Simulation summary

- iron on the nitrogen site in freestanding monolayer h-BN: DFT-HSE06 (remark: the conduction band edge is a weakly bound state; such values missed their lab check) (2+/+) defect level below the bottom of the conduction band 6.91 eV, donor ionization energy (+/0) 3.84 eV, (0/-) defect level below the bottom of the conduction band 1.07 eV
- interstitial O in a non-crystalline In-Ga-Zn mixed oxide (In:Ga:Zn = 10:1:1 by moles of metal), site hosting a peroxo group at defect charge 0, one O having In and Ga neighbors at 2.12 and 2.15 Å respectively, its partner two In at 2.17 and 2.18 Å: HSE06 (relaxed in HSE06) (remark: a learned potential made the glass; not checked against measurements, and a related check on crystals missed; one site in one model; includes a lasting rearrangement of the glass; a lower form of another sort isn't counted) (-/2-) defect level below the bottom of the conduction band 1.08 eV, (-/2-) defect level above the top of the valence band 1.04 eV